When MgVO2 (Fd-3m) is calculated with r²SCAN, the mean atomic volume is 9.6 Å^3/atom.